Computed values

[RPBE//rev-vdW-DF2] O adatom layer on TiN(100) terminated by both N and Ti atoms, 1.07 nm² surface supercell (remark: not checked against measurements; the surface itself rearranges; may be far too high, as forms that rebuild the surface were set aside): mean formation energy per adsorbate (11.2 per nm², against O2(g)) = -1.63 eV
[RPBE//rev-vdW-DF2] O adatom overlayer on Ru(0001), 1.02 nm² surface supercell: mean formation energy per adsorbate (1.0 per nm², against O2(g)) = -2.54 eV, mean formation energy per adsorbate (3.9 per nm², against O2(g)) = -2.52 eV, mean formation energy per adsorbate (5.9 per nm², against O2(g)) = -2.35 eV, mean formation energy per adsorbate (7.9 per nm², against O2(g)) = -2.23 eV, mean formation energy per adsorbate (9.8 per nm², against O2(g)) = -2.11 eV, mean formation energy per adsorbate (11.8 per nm², against O2(g)) = -1.99 eV